Computed values

formula & symmetry & system & theory & remark & result \\
\hline
SiMe3(NHSiMe3) adsorbed on hydroxylated bixbyite Y2O3(111), with 3.1 bridging OH per nm² & - & molecular adsorption, coverage 0.52 nm⁻² & r2SCAN+rVV10 & - & minimum H-Y distance between adsorbate H and surface Y 2.68 Å; shortest H···O hydrogen-bond distance (adsorbate N-H donor) 1.97 Å; largest change in N–H bond distance upon adsorption 0.023 Å; largest change in Si–N bond distance upon adsorption 0.018 Å; largest change in Si–C bond distance upon adsorption 0.014 Å \\
Cu & Fm$\bar{3}$m, no. 225 & Cl_Cu-H_i pair, supercell with 108 lattice sites & RPBE on rescaled r2SCAN geometries & not checked against measurements; only an order of magnitude, with no vibrational entropy & base-10 logarithm of the mass-action constant for pair formation at 100 °C (dilute solution, concentrations per host atom) 2.1; base-10 logarithm of the mass-action constant for pair formation at 400 °C (dilute solution, concentrations per host atom) 1.6 \\
(111)-oriented bixbyite-phase In$_{2}$O$_{3}$ with HCl adsorbed on its previously bare surface at an areal density of 10.1 nm⁻² & - & removal of one surface atom as H2O(g), 1.78 nm² supercell & rev-vdW-DF2//r2SCAN+rVV10 & not checked against measurements; a rebuilt layer, which a real surface needn't reach; an upper bound & energy required for removal at the least strongly held site found, any ligands being taken from the surface 0.33 eV \\
conversion of *cyclo[C(CH$_{2}$CH$_{3}$)(O)CHCHCHCH] to *EtCp and *O on the (111) facet of Ir & - & - & RPBE//rev-vdW-DF2 & not checked against measurements & reaction energy with each species adsorbed separately -0.19 eV \\
amorphous InGaZnO$_{4}$ (a-InGaZnO$_{4}$) & - & - & r2SCAN on r2SCAN+rVV10 cells & a learned potential made the glass & calculated band gap measured between the tail-state edges 1.51 eV \\
electron-impact dissociative attachment of TeO$_{2}$ gas forming TeO and O⁻ & - & - & B2GP-PLYP-D3(BJ)//ωB97X-D3(BJ) & not checked against measurements & thermodynamic threshold energy at 0 K 2.39 eV \\
TaN (tantalum nitride) & P$\bar{6}$m2, no. 187 & WC-type phase, uniaxially strained normal to (0001), no Poisson relaxation & r²SCAN & - & bond distance r_Ta–N (bond with the largest elongation, ε$_{tensile}$ = 0%) 2.226 Å; bond distance r_Ta–N (bond with the largest elongation, ε$_{tensile}$ = 1.2%) 2.237 Å; bond distance r_Ta–N (bond with the largest elongation, ε$_{tensile}$ = 3%) 2.254 Å; bond distance r_Ta–N (bond with the largest elongation, ε$_{tensile}$ = 6%) 2.283 Å; bond distance r_Ta–N (bond with the largest elongation, ε$_{tensile}$ = 9%) 2.312 Å; bond distance r_Ta–N (bond with the largest elongation, ε$_{tensile}$ = 12%) 2.341 Å \\
amorphous HfO$_{2}$ with no terminating surface groups & - & reaction MoOCl4 → MoOCl3* + Cl*, lateral cell area 1.19 nm², under 10 Pa of gas & transition-state theory on optB88-vdW//r2SCAN+rVV10 & r2SCAN+rVV10 missed its lab check on sticking probabilities; an upper limit; no saddle was found; one patch of a glass that a learned potential made; other bonds change too; the adsorbed molecule has a nearly broken bond & log10(net TOF / s⁻¹) at 150 °C, without competing reactions 4.2; log10(net TOF / s⁻¹) at 250 °C, without competing reactions 4.2; log10(net TOF / s⁻¹) at 350 °C, without competing reactions 4.1; log10(net TOF / s⁻¹) at 450 °C, without competing reactions 4.1 \\
O at the (11-23)[1-100] symmetric tilt grain boundary in hcp Ru & - & interstitial, 3.63 solute atoms per nm² & r²SCAN & - & minimum O-Ru internuclear distance 2.04 Å; net Bader charge of the O solute atom -1.01 e; extra boundary-normal displacement of the grains compared with the clean boundary (positive = expansion) 0.25 Å \\
gaseous MoO2I2 & - & - & PBE0-D3(BJ) & - & Mo–I distance, centre to ligand 2.599 Å; Mo–O distance, centre to ligand 1.662 Å; IAO atomic charge at the Mo centre 1.37 e; Bader charge on the central Mo 2.20 e \\
N at the coincidence interface of Rh(111) with Si-terminated 3C-SiC(111) & - & one solute atom per 0.75 nm², matched at 4:3 surface cells, rotated by 30°, SiC strained by 0.7% and 0.7% & r²SCAN & this method missed its lab check; an idealized interface, with no sites tried inside the SiC; the conductor would break within itself first & change in Griffith work of interfacial separation per solute atom (Rice-Wang, negative if embrittling), solute on the rhodium fracture surface -1.16 eV; change in work of separation per unit area (solute on the Rh fracture surface) -0.25 J m-2 \\
surface reaction MoNF$_{5}$(ads) → MoNF$_{4}$(ads) + F(ads) on the Mo/N-terminated (001) plane of β-Mo$_{2}$N & - & - & RPBE//rev-vdW-DF2 & - & activation energy from the adsorbed reactant 0.54 eV \\
anatase TiO$_{2}$ with 3 Ti replaced by Ga plus 1 Ga interstitial per 12 f.u. & - & minimum-energy configuration among those examined, symmetry P1, at zero applied stress & GGA-PBEsol & not checked against measurements & min. optical phonon freq. at Γ (37 atoms/cell, no NAC) 75 cm⁻¹; highest Γ-point optical phonon frequency (37-atom cell, without LO-TO splitting) 831 cm⁻¹ \\
gas-phase ion-pair formation e⁻ + AlH(OMe)2 → Al(OMe)2⁺ + H⁻ + e⁻ & - & - & CCSD(T)//ωB97X-D3(BJ) & not checked against measurements & thermodynamic threshold energy at 0 K 9.76 eV \\
dissociation of adsorbed SiH$_{2}$OCH(CH$_{3}$)$_{2}$ into adsorbed CH$_{3}$CH(CH$_{3}$)O and SiH$_{2}$ on Si-terminated C49 TiSi$_{2}$(021) (lattice parameters a < c < b) & - & - & harmonic transition-state theory on r2SCAN+rVV10//rev-vdW-DF2 & the same calculation in rev-vdW-DF2 missed its lab check on barriers & log10 of the forward rate coefficient in s⁻¹ at 200 °C 9.3; log10 of the forward rate coefficient in s⁻¹ at 300 °C 9.8; log10 of the forward rate coefficient in s⁻¹ at 400 °C 10.2; log10 of the reverse rate coefficient in s⁻¹ per surface site at 300 °C, for unit coverages of the reacting species 5.1 \\
CrB-type NbB & Cmcm, no. 63 & relaxed using the r2SCAN functional, c the shortest axis and b the longest & PBEsol + Boltzmann transport with a constant mean free path & the same calculation in r2SCAN missed its lab check & apparent charge-carrier density from the modulus of the mean Hall constant at 295 K 1.11 ×10²² cm⁻³; Hall mobility per nm of mean free path at 295 K 4.00 cm² V⁻¹ s⁻¹ \\
amorphous In-Ga-Zn-O (In:Ga:Zn = 1:4:1) & - & O atom (of a hydroxyl; neighbours Ga at 1.85 Å (which has 4 O), In at 2.22 Å (6 O); H at 0.969 Å; 0.97 Å from the defect) at interstitial H (charge +1; as a hydroxyl; nearest metals Ga at 2.5 Å, In at 2.7 Å, Ga at 2.8 Å, In at 3.1 Å and Ga at 3.2 Å) & HSE06 ΔSCF on r2SCAN geometries & a learned potential made the glass; without the cell's charged background, about 0.2 eV higher per unit of positive charge & O 1s core-level shift (CLS) from the mean O binding energy in the pristine film 1.63 eV \\
nitrogen substituting for oxygen in amorphous indium gallium zinc oxide (In:Ga:Zn = 2:2:1) & - & O site, first coordination shell in the undefected structure: 2 Ga (1.86, 1.92 Å) + 1 In (2.17 Å) & r²SCAN & a learned potential made the glass; not checked against measurements, and a related check on crystals missed; a single hole may be bound too weakly; one site in one model & effective correlation energy U_eff 0.39 eV \\
gaseous chlorodiethylaluminium (AlEt2Cl) & - & Al atom (bonded to 2 C and Cl), free molecule & PBEsol ΔSCF on r2SCAN+rVV10 geometries & its lab check passed, but lacked some of these elements & ΔBE(Al 2p3/2) vs. gas-phase AlCl$_{3}$ (reference Al bonded to 3 Cl) -2.39 eV \\
Zr$_{2}$Si (zirconium silicide) & I4/mcm, no. 140 & Si$_{Zr}$ center & r²SCAN & - & relaxation volume V$_{rel}$ calculated with a supercell of 192 lattice sites -5.9 Å3; nearest defect atom–Si distance 2.63 Å; distance of the Si defect atom from the centre of its site 0.47 Å \\
supported Ni_4 cluster on a single layer of MoS$_{2}$ & - & lowest-energy isomer identified, without surface reaction & rev-vdW-DF2 & the same calculation in r2SCAN+rVV10 missed its lab check & E$_{b}$ = [n E$_{adatom}$/slab − E$_{cluster}$/slab − (n − 1) E$_{slab}$]/n 0.10 eV; energy cost of splitting off one atom as an isolated adatom 0.13 eV; formation energy per atom with respect to bulk metal 1.36 eV; fragmentation energy into adsorbed clusters of 2 and 2 atoms 0.25 eV \\
amorphous HfO2 on amorphous In3GaZn2O8 & - & Hf atom (bonded to 8 O at 2.01 to 2.80 Å; 2.2 Å into the amorphous HfO2 from the interface) in a stack & HSE06 ΔSCF & atoms' shifts narrowly missed their lab check; one small model of the interface; the frozen core made Hf's shifts 21% too large in test molecules & ΔBE(Hf 4f) vs. the amorphous HfO$_{2}$ interior mean -0.42 eV \\
otherwise H-covered Si(110) & - & band of the Si-H stretch of SiH bonded to three Si (2 modes per cell) at the reacting site before the step BH3(g) → BH2* + H* (at two bonded surface atoms (bare Si and bare Si)), 1.3 nm² cell & GGA-PBEsol & - & avg. bond length (stretching bonds) 1.510 Å \\
amorphous In-Ga-Zn-O (In:Ga:Zn = 10:1:1) & - & O atom (neighbours In at 2.08 Å (which has 5 O), In at 2.11 Å (6 O), In at 2.16 Å (6 O)), undefected host, quenched structure no. 2 & r²SCAN & not checked against measurements; a learned potential made the glass & initial-state O 1s binding energy relative to the average for oxygen in the defect-free film -0.67 eV \\
gaseous LiI & - & - & PBE0-D3(BJ) & - & Li-I bond distance, center to ligand 2.391 Å; IAO atomic charge at the Li centre 0.82 e; Bader charge of the central Li atom 0.91 e \\
α-quartz SiO2 & P3221 & S on O's site next to a vacancy of O, in the lowest form on its migration path & GGA-PBEsol & a rival form or path lies close; not checked against measurements & lowest eigenvalue of the elastic dipole tensor in charge state 0 (positive for lattice expansion) -7.1 eV; intermediate eigenvalue of the elastic dipole tensor in charge state 0 (positive for lattice expansion) 1.9 eV; elastic dipole tensor, max. principal value (q = 0, > 0 for expansion) 9.8 eV \\
O$_{3}$ precursor or gas species adsorbed on hydroxylated anatase TiO$_{2}$(001), terminal OH site density 4.7/nm² & - & molecular adsorption, coverage 0.78 nm⁻² & r2SCAN+rVV10 & the real surface's reconstruction is left out & minimum O-Ti distance between adsorbate O and surface Ti 2.50 Å; largest change in O-O bond length on adsorption 0.010 Å \\
thermal ALD of Mo on Mo(110) from MoCp(CO)2(NO), then H2O2 & - & doses: 10 Pa for 2 s then 100 Pa for 10 s, with 5 s purges & a mean-field microkinetic model on optB88-vdW//rev-vdW-DF2 (worse than guessing on published processes) & this model missed its lab check; the model has no sink for the precursor's carbon, so any that stays limits growth; saturation is unsure, as dense layers rebuild the surface; no growth of Mo, with solid MoO2 favoured; that may be false, as this functional puts deposition too far uphill; not yet steady & net Mo atom uptake per ALD cycle at 300 °C 0.00 atoms/nm² \\
p(2×2) asymmetric-dimer reconstruction of clean Ge(100) & - & C atom (in C2H6Ga; bonded to 3 H and Ga; one of 2 alike) of reacted GaMe3 (split into C2H6Ga (on Ge) and CH3 (on Ge)), θ = 0.78 nm⁻² & HSE06 ΔSCF on r2SCAN+rVV10 geometries & not checked against measurements; other products may be lower & E$_{B}$(C 1s) − E$_{B}$(C 1s, C bonded to 3 H and Ga in gas-phase GaMe3) -0.94 eV \\
Pt + Cl⁻ dissociation channel of gas-phase PtCl⁻ & - & - & ωB97M-V//ωB97X-D3(BJ) & not checked against measurements; unsure, as CCSD(T) disagrees; includes a large, rough spin-orbit shift; a ground state's spin is unsure & dissociation energy (T = 0 K) 1.85 eV \\
TiC & Fm-3m & Ag on Ti's site, rich limits set by the pure elements or spontaneous vacancies, ignoring other compounds & optB86b-vdW on r2SCAN geometries & not checked against measurements & solution energy of Ag under Ti-rich conditions, relative to bulk Ag 6.37 eV; solution energy of Ag under C-rich conditions, relative to bulk Ag 5.51 eV \\
phase change Mo$_{2}$Cl$_{10}$ (solid) → Mo$_{2}$Cl$_{10}$ (gas) & - & molecular solid, space group: P$\bar{1}$, formula units per primitive cell: 1 & r2SCAN+rVV10//rev-vdW-DF2 & the same calculation in rev-vdW-DF2 missed its lab check on differences between like compounds; the crystal has an imaginary mode; the crystal's electronic state is unsure & static-lattice sublimation energy 133.6 kJ/mol; sublimation enthalpy ΔH$_{sub}$ at 298 K 128.9 kJ/mol \\